{"formula": "In5CuSr", "sg": "P4/mmm", "xc": "r2SCAN meta-GGA", "nearest neighbours (Cu–In) [Å]": 2.81, "nearest neighbours (In–In) [Å]": 2.97, "nearest neighbours (Sr–In) [Å]": 3.35}